Simulation summary

Ba2GaNbO6 (Fm-3m, #225) was studied in DSH, where its calculated smallest direct gap equals 5.765 eV.
Within HSE06 hybrid DFT, CdAlSbSe (R3m, #160) (-1.2% (0001) biaxial strain) is found to have a calculated smallest direct gap of 1.202 eV.
Within HSE06 hybrid DFT, Ag2GaBSe4 (I-4, #82) (cell parameters taken from Ag2InBSe4) is found to have a calculated smallest direct gap of 1.669 eV.
MgHg7SSe7 (P3m1) (on the lattice of MgCd7SSe7) was studied in HSE06 hybrid DFT, where its calculated smallest direct gap equals 0.164 eV.
In experiments on unstrained CaO (NaCl structure, Fm-3m), the smallest direct gap is 6.88 eV (2 K, at X). Within HSE06 hybrid DFT, rock-salt CaO (Fm-3m) (-0.8% uniaxial strain along [110]) is found to have a calculated smallest direct gap of 5.710 eV.
Within HISS, FrRbAg2Te2 (P-3m1) (at 4.5 GPa) is found to have a calculated smallest direct gap of 1.936 eV.
Cd2SiS4 (I-42m, #121) (cell parameters taken from Hg2SiS4) was studied in OFR2, where its calculated smallest direct gap equals 2.647 eV.
Within HSE06 hybrid DFT, AlB2N3 (Cm, #8) (ε_biax = +2% in the (001) plane, all other strains zero) is found to have a calculated smallest direct gap of 4.554 eV.
ordered Sn0.5Ge0.5Se0.25Te0.75 (R3m, #160) was studied in optB88-vdW, where its calculated smallest direct gap equals 0.487 eV.
Within r2SCAN meta-GGA, NaPbIrH6 (F-43m) is found to have a calculated smallest direct gap of 2.331 eV.
As measured, WO3 (P21/c) has a smallest direct gap of 3.5 eV (direct optical gap, photoelectrochemical). Within QSGW, tetragonal tungsten trioxide (P4/nmm, #129) is found to have a calculated smallest direct gap of 2.369 eV.
Within HSE06 hybrid DFT, ordered In0.2Al0.8P (R3m, #160) is found to have a calculated smallest direct gap of 2.839 eV.
Within HSE06 hybrid DFT, NaRbSe (P4/nmm, #129) is found to have a calculated smallest direct gap of 2.268 eV.
Within DFT-LDA, MgSc2HfO6 (R3, #146) is found to have a calculated smallest direct gap of 4.593 eV.
Within revPBE0, Ga2AlNP2 (Imm2) (-3% biaxial strain in the (001) plane) is found to have a calculated smallest direct gap of 1.588 eV.
Within DD-RSH-CAM, Ga2Al2NP3 (C2, #5) is found to have a calculated smallest direct gap of 1.792 eV.
Within r2SCAN0, GaAl2B2N5 (Imm2, #44) (external pressure of 2 GPa) is found to have a calculated smallest direct gap of 5.232 eV.
Within r2SCAN meta-GGA, tetragonal barium peroxide (-1.5% (110) biaxial strain) is found to have a calculated smallest direct gap of 2.697 eV.
AcHgO6I (P312, #149) (+3% (10-10) biaxial strain) was studied in DD-RSH-CAM, where its calculated smallest direct gap equals 4.623 eV.
Within HSE06 hybrid DFT, ordered In0.25Ga0.5Al0.25Sb (I-4, #82) (uniaxial [110] strain of +1%) is found to have a calculated smallest direct gap of 0.911 eV, an energy relative to the unstrained cell of 0.762 meV/atom and a uniaxial stress, positive in tension of 0.798 GPa.
Within HSE06 hybrid DFT, barium hexafluoroplumbate (R-3, #148) (shear strain of +4.5% between the [1-100] and [0001] directions) is found to have a calculated smallest direct gap of 5.490 eV.
Within HISS, CuHg2InTe4 (Cm, #8) is found to have a calculated smallest direct gap of 0.772 eV and a hole mass (harmonic mean over directions) of 0.175 m_e.
Within GW (G₀W₀@HSE06), ordered In0.25Ga0.5Al0.25P (P3m1, #156) (cell parameters taken from InGa2AlAs4) is found to have a calculated smallest direct gap of 1.779 eV.
MgYGaO4 (Imma) (on the lattice of MgScGaO4) was studied in HSE06 hybrid DFT, where its calculated smallest direct gap equals 4.944 eV.